LAK on r2SCAN geometries predicts that an O atom (neighbours Ga at 1.82 Å (which has 4 O), Zn at 1.95 Å (4 O), In at 2.12 Å (6 O); 3.06 Å from the defect) at an O vacancy holding one H (charge -1; as H on metal; the missing O was bonded to 1 In and 3 Ga; nearest metals Ga at 2.0 Å, Ga at 2.2 Å, Ga at 2.5 Å, In at 2.5 Å and In at 2.9 Å) in amorphous form of InGaZnO4 (remark: such values missed their lab check; a learned potential made the glass; metals trap two of the electrons, and in HSE06 such forms are almost never as stable as charge +1) has a ¹⁷O QCC (C_Q) of 3.74 MHz and a quadrupole asymmetry parameter η of 0.25.